Simulation summary

We ran r2SCAN on the (311) surface of TiRh2Be (Fm-3m) and found that its work function is 4.1 eV.
When Ca1 La1 Sn2 (Pmmn) is calculated with r2SCAN, the volume is 31 Å³ per atom.
When C15 ZrIr₂ is calculated with r2SCAN, the density is 15.69 g/cm³, the energy above competing phases is 117 meV/atom, the cohesive energy is 7.39 eV/atom and the states at Fermi level is 0.88 per eV per atom.
We ran r²SCAN+rVV10 on As1 O1 Y2 (Pmmn) and found that its elongation of the equilibrium shape is 1.03, its flatness of the equilibrium shape is 1.23, its share of the equilibrium shape on its main form of face is 38 %, its mean surface energy of the equilibrium shape is 1.26 J/m², its formation energy of a 5 nm particle is -2.298 eV per atom and its sphericity of the equilibrium shape is 0.94.
When Li2PtGe2 (I41/amd) is calculated with r2SCAN, the energy of formation is -0.5 eV per atom.
When K3Ta(O2)4 (I-42m) is calculated with HSE06, the theoretical least direct gap is 5.70 eV.
We ran r²SCAN+rVV10 on CoNb3Se8 (P-6m2) and found that its theoretical band gap is 0.0 eV.
When Al1 Mn2 (I4/mmm) (nonmagnetic calculation) is calculated with r²SCAN+rVV10, the density is 6.75 g/cm³, the cohesive energy is 3.56 eV/atom and the states at Fermi level is 0.935 per eV per atom.
We ran r²SCAN+rVV10 on silicon monotelluride (SiTe) (R3m) and found that its bulk modulus is 43 GPa.
We ran r2SCAN on Bi16 O56 Ru1 Sn15 (P1̄) and found that its density is 8.39 g/cm³, its energy above competing phases is 15 meV/atom and its cohesive energy is 4.44 eV/atom.
We ran r2SCAN on Ge3 Ni12 V1 (Im3̄m) and found that its volume is 11 Å³ per atom.
We ran r2SCAN on Cr1 N24 Si17 (Pm) and found that its shear modulus is 122 GPa and its Young's modulus is 314 GPa.
When Ba1 Ge2 Ru2 (Fddd) is calculated with r2SCAN, the volume is 22 Å³ per atom.
We ran r²SCAN+rVV10 on Ag1 Sr2 Zn7 (Amm2) and found that its energy of formation is -0.2 eV per atom.
When Mn1 Pt6 Sb1 (P4/mmm) is calculated with r2SCAN (remark: with most of the surface rearranged), the elongation of the equilibrium shape is 1, the flatness of the equilibrium shape is 1.19, the mean surface energy of the equilibrium shape is 1.47 J/m², the formation energy of a 5 nm particle is -0.177 eV per atom and the sphericity of the equilibrium shape is 0.94.
When Ni in an interstitial position (Niᵢ) in Cr5 N6 (P6₃/mcm) is calculated with r2SCAN (remark: may include the filling of a band), the binding energy of one added Ni atom is -0.99 eV.
When the (0001) facet of O1 Ti8 (P3̄m1) (slab: large) is calculated with r2SCAN, the adsorption energy of F by r2SCAN is -2.64 eV.
We ran r2SCAN on F1 Mo8 Zn56 (F4̄3m) (nonmagnetic calculation) and found that its density is 7.97 g/cm³, its cohesive energy is 2.00 eV/atom and its states at Fermi level is 0.278 per eV per atom.
We ran r2SCAN on Al4 Ba1 Ni1 (Cmcm) and found that its volume is 20 Å³ per atom.
When Ge1 Pt7 (Fm3̄m) is calculated with r2SCAN, the bulk modulus is 250 GPa.
When Fe1 Ge1 Mn4 (C2/m) is calculated with r2SCAN, the shear modulus is 62 GPa and the Young's modulus is 153 GPa.
We ran r²SCAN (on a learned potential's structures, which DFT didn't relax again where its forces were small, with any size correction from that potential's own relaxations) on Ga5 O12 Sc3 (Ia3̄d) and found that its migration barrier for interstitial Cu along the easiest path is 0.605 eV.
When the (110) surface of MgTiPt2 (Fm-3m) is calculated with r2SCAN, the adsorption energy of whole CH4 in r2SCAN is -0.19 eV.
We ran r²SCAN+U+rVV10 on As10 Br8 Mn7 O18 (P1̄) and found that its volume is 18 Å³ per atom.